Calculated properties

amorphous InGaZnO4 of low density (4.75 g/cm³), O atom (bonded to 1 In, 1 Ga and 1 Zn; 3.59 Å from the defect) at interstitial H (charge -1; as H on metal; nearest metals In at 1.9 Å, In at 2.1 Å, In at 2.8 Å, In at 2.8 Å and Zn at 2.9 Å)
functional: LAK on r2SCAN geometries
remark: such values missed their lab check; a learned potential made the glass; the structure isn't a minimum in HSE06; usually not the lowest form at this charge
C_Q(¹⁷O): 3.74 MHz